DFT results

tetragonal CaMgSn2Al (I-4m2, no. 119)
functional: r²SCAN
volume: 26 Å³ per atom

orthorhombic ReMoSe4 (Cmm2, no. 35)
functional: rev-vdW-DF2
volume: 21 Å³ per atom

rhombohedral HgZn4As3 (R-3m, no. 166)
functional: GGA-PBEsol
density of states within about 0.2 eV of the Fermi level: 0.271 states/eV per atom

monoclinic Nb3VSe10 (Pm, no. 6)
functional: HSE06+D3(BJ)
calculated band gap: 0.3 eV